DFT results

crystal	symmetry	method	energy of formation [eV/atom]
Ta3N2	R-3c	DFT-HSE06	-1.04